Computed values

low-density non-crystalline InGaZnO4 (mass density 5.53 g/cm³), Zn atom (bonded to 4 O; 4.00 Å from the defect) at interstitial H (charge -1; as H on metal; nearest metals Zn at 1.6 Å, In at 2.0 Å, Zn at 3.2 Å, Zn at 3.3 Å and In at 3.7 Å) by LAK on r2SCAN geometries (remark: such values missed their lab check; a learned potential made the glass; usually not the lowest form at this charge) => quadrupole coupling C_Q of ⁶⁷Zn -10.5 MHz